First-principles data

## free-standing (011) slab of polar orthorhombic (Pca21) Hf0.5Zr0.5O2 with 4 cation layers, c-axis polarization, alternating hafnium and zirconium planes, uncovered surfaces
HSE06 on r2SCAN+rVV10 geometries results
remark: this method missed its lab check; it may have no barrier to the lower form; only metastable; the k-mesh can miss a band edge
bulk-referenced ionization potential of the positively polarized surface: 6.95 eV
ionization energy from the bulk VBM at the negative polar surface: 7.49 eV

## phosphosilicate glass with one P to eight Si (modelled as Si32P4O74), reaction P-O + H2O → P-OH + H-O of one molecule with one P-O bond, at one 1.57 Å bond picked as typical, with the attacked P bonded to 4 O, and the leaving O to 1 P and 1 Si at an angle of 132° to the bond
PBE0-D3(BJ) on r2SCAN+rVV10 geometries results
remark: the glass is a bond-switching model
theoretical Γ-point band gap of the cell before the molecule is introduced: 7.93 eV
theoretical zone-centre energy gap of the cell before the neighbouring molecule reacts: 7.32 eV
theoretical product-state energy gap of the cell at the Gamma point: 7.94 eV